formula  case  functional  remark  result
bismuth-doped ZrO$_{2}$ in the polar Pca2_1 phase, Bi on 6.25% of cation sites with compensating V_O on 1.56% of O sites  σ = 0, Zr$_{30}$Bi$_{2}$O$_{63}$ SQS (one configuration), lowest path found for P reversal of 32 f.u., no constraint on the path  r²SCAN+rVV10  not checked against measurements  ferroelectric switching barrier 35.2 meV per formula unit
wurtzite GaN:Zn (12.5% of cation sites) with compensating N vacancies (4.17% of N sites)  σ = 0, Ga$_{42}$Zn$_{6}$N$_{46}$ SQS (one configuration), lowest path found for P reversal of 48 f.u., no constraint on the path  DFT-LDA  not checked against measurements  ferroelectric switching barrier 105.0 meV per formula unit
wurtzite-type AlN with scandium substituted on 16.7% of the cation sites  (0001)-oriented film at +3% biaxial strain, single Al$_{40}$Sc$_{8}$N$_{48}$ special quasirandom structure, lowest unconstrained polarization-switching path found for 48 formula units  HSE06 on r²SCAN+rVV10 geometries  not checked against measurements  ferroelectric switching barrier 58.2 meV per formula unit
orthorhombic Pca2₁ HfO$_{2}$  (111) film, 0% biaxial strain, lowest-barrier unconstrained switching path found, 32 f.u.  HSE06 on r²SCAN+rVV10 geometries  not checked against measurements  ferroelectric switching barrier 70.1 meV per formula unit
zinc- and vanadium-codoped wurtzite AlN, with 33.3% and 16.7% of cation sites occupied, respectively  σ = 0, Al$_{24}$Zn$_{16}$V$_{8}$N$_{48}$ SQS (one configuration), lowest path found for P reversal of 48 f.u., no constraint on the path  HSE06 on r²SCAN+rVV10 geometries  not checked against measurements  ferroelectric switching barrier 41.9 meV per formula unit
polar orthorhombic (Pca21) HfO2 with Ba on 3.12% of the cation sites and compensating vacancies on 1.56% of the O sites  (111) film at +2% biaxial strain, one quasi-random Hf31BaO63 cell, uniform polarization reversal with oxygen crossing the cation planes, through Pbcm  GGA-PBEsol  not checked against measurements  ferroelectric switching barrier 166.8 meV per formula unit; relative energy of the reversed state (initial state = 0, dopants not redistributed) 1.6 meV per formula unit; half the switched polarization along c 68.7 μC/cm2
polar Pca2₁ phase of Hf$_{0.5}$Zr$_{0.5}$O$_{2}$ with 6.25 cat.% Ge  (001)-oriented film at -1% biaxial strain, single Hf$_{15}$Zr$_{15}$Ge$_{2}$O$_{64}$ special quasirandom structure, lowest unconstrained polarization-switching path found for 32 formula units  HSE06 on r²SCAN+rVV10 geometries  not checked against measurements  ferroelectric switching barrier 16.1 meV per formula unit
polar Pca2₁ phase of ZrO$_{2}$ with 6.25 cat.% Ge  biaxially strained (-2%) (111) film, single Zr$_{30}$Ge$_{2}$O$_{64}$ SQS, coherent polarization reversal by exchange of the polar and nonpolar spacer layers  r²SCAN+rVV10  not checked against measurements; the path passes a structure below both polar states; probably an upper bound  ferroelectric switching barrier 6.1 meV per formula unit
wurtzite-type GaN with lutetium substituted on 4.17% of the cation sites  zero stress, single Ga$_{46}$Lu$_{2}$N$_{48}$ SQS, homogeneous polarization switching via the nonpolar h-BN-like phase  HSE06 on r²SCAN+rVV10 geometries  not checked against measurements  ferroelectric switching barrier 455.7 meV per formula unit
polar orthorhombic (Pca21) HfO2 with Ca on 3.12% of the cation sites and compensating vacancies on 1.56% of the O sites  (111) film at -1% biaxial strain, one quasi-random Hf31CaO63 cell, uniform polarization reversal through the tetragonal structure  HSE06 on r²SCAN+rVV10 geometries  not checked against measurements  ferroelectric switching barrier 62.0 meV per formula unit
polar orthorhombic (Pca21) ZrO2 with Y on 6.25% of the cation sites and compensating vacancies on 1.56% of the O sites  stress-free, one quasi-random Zr30Y2O63 cell, uniform polarization reversal with the polar and spacer layers swapping roles  DFT-LDA  not checked against measurements  ferroelectric switching barrier 29.3 meV per formula unit; relative energy of the reversed state (initial state = 0, dopants not redistributed) 17.5 meV per formula unit; half the switched polarization along c 49.8 μC/cm2
polar orthorhombic (Pca21) HfO2 with Ce on 6.25% of the cation sites  (111) film at -1% biaxial strain, one quasi-random Hf30Ce2O64 cell, uniform polarization reversal with the polar and spacer layers swapping roles  GGA-PBEsol  not checked against measurements; another path to the same state is lower  ferroelectric switching barrier 73.1 meV per formula unit